Simulation summary

Sc6Ta3C6S2Br (P-3m1)
functional: linear response in LDA
largest Stoner factor: 0.35

tetragonal Sc2TiAl6 (I4_1/amd, #141)
functional: linear response in LDA
largest Stoner factor: 0.69